First-principles data

- Al5Pt4Ir (space group No. 123): BLYP formation energy from the elements -1.0 eV per atom
- Bi2Ca2S7 (space group No. 74): DFT-r2SCAN formation energy from the elements -0.8 eV per atom
- Pt5Pd3Cr2 (space group No. 6), in the ferromagnetic phase: vdW-DF2 (remark: doubtful: it includes the strain energy of another functional's geometry) formation energy from the elements 0.0 eV per atom
- ordered In0.5Al0.5P (space group No. 115): DFT-PBEsol effective mass of electrons 0.34 m0